DFT results

Compound  Space group  Case  Functional  Result
ErNiSn  Pnma, orthorhombic  -  r2SCAN  interband ε2 at 3 eV 12; interband ε2 at 5 eV 8.9
LaPd2In  Pmma, orthorhombic  -  r2SCAN  average Bader charge of La 1.53 e; average Bader charge of Pd -0.67 e; average Bader charge of In -0.18 e
Ca2PdGa6  P-3m1, trigonal  -  r2SCAN  density of electronic states at εF 0.40 per eV per atom
C4H6CdN8S2  P21/c, monoclinic  -  r²SCAN+rVV10  electron occupation of the 1s subshell per hydrogen atom 0.6; occupied H 1s band centre relative to the VBM -5.99 eV; electron occupation of the 3p subshell per sulfur atom 4.5; occupied S 3p band centre relative to the VBM -2.28 eV
Au3SnP7  P21/m  -  GW (G0W0@HSE06)  calculated minimum direct energy gap 0.75 eV; renormalisation factor Z at the valence-band maximum 0.78; CBM quasiparticle weight Z 0.80; calculated Eg^SOC 0.48 eV; calculated Eg^dir (with SOC) 0.77 eV
Cu2SnGeAs4  I-4, tetragonal  -  r2SCAN  electron occupation of the 3d subshell per copper atom 9.7; copper 3d band centre (filled states only, Fermi level at zero) -3.00 eV; electron occupation of the 5s subshell per tin atom 1.4; tin 5s band centre (filled states only, Fermi level at zero) -7.66 eV; electron occupation of the 5p subshell per tin atom 2.2; electron occupation of the 4s subshell per germanium atom 1.4
Li3Mn2US6  C2/m  -  r2SCAN  E(VB) − E(VB−1) in the spin channel of the valence-band maximum 0.13 eV
KVOBr4  C2, monoclinic  -  r²SCAN+rVV10  electron occupation of the 3p subshell per potassium atom 6.0; occupied K 3p band centre relative to the VBM -12.04 eV; electron occupation of the 3d subshell per vanadium atom 3.2; occupied V 3d band centre relative to the VBM -3.32 eV; electron occupation of the 2p subshell per oxygen atom 4.5; occupied O 2p band centre relative to the VBM -4.10 eV
NaMgAsO4  I-4, tetragonal  -  r2SCAN  me* 0.49 m_0
Nb5Si4  P41212, tetragonal  -  r2SCAN  E_f -0.6 eV atom⁻¹
LaY2Mg3Ir2Pd  Amm2, orthorhombic  -  r2SCAN  electron occupation of the 5d subshell per iridium atom 8.3; iridium 5d band centre (filled states only, Fermi level at zero) -2.42 eV; electron occupation of the 4d subshell per palladium atom 9.6; palladium 4d band centre (filled states only, Fermi level at zero) -3.48 eV
SrAg2SiSe2S2  C2, monoclinic  -  r²SCAN shifted to the HSE06 gap  refractive index in the long-wavelength limit 2.47; ε_inf 6.08; index of refraction at 589 nm 2.64; static electronic birefringence 0.181; birefringence at 589 nm 0.236; photon energy hν at the 1 per micron onset of direct absorption 2.72 eV
TiNb5C5  C2/m  -  r2SCAN  elastic tensor component C46 0.4 GPa
LaSnSb2  P4/mmm, tetragonal  119Sn Mössbauer spectrum  r²SCAN+rVV10  isomeric shift of Sn referred to CaSnO3 or SnO2 2.71 mm/s; Sn quadrupole splitting -0.94 mm/s; principal component of the electric field gradient at the tin site 11.4 ×10²¹ V/m²; EFG asymmetry parameter η at the Sn site 0.00
KNiAl2(PO4)3·2H2O  C2/c, monoclinic  -  r²SCAN+U  electron occupation of the 1s subshell per hydrogen atom 0.4; occupied H 1s band centre relative to the VBM -7.09 eV; electron occupation of the 3p subshell per phosphorus atom 1.1; occupied P 3p band centre relative to the VBM -5.40 eV; electron occupation of the 2p subshell per oxygen atom 5.1; occupied O 2p band centre relative to the VBM -3.23 eV
LaMnSi2  Cmcm, orthorhombic  -  r2SCAN  bare conduction-electron plasma energy Ep 2.39 eV; smallest principal Drude plasma energy ħω_p 1.79 eV; lowest plasmon energy 14.78 eV; solar absorptivity of the opaque material 46 %; VLT (10 nm film) 24 %; spectral width of the hyperbolic regime 0.00 eV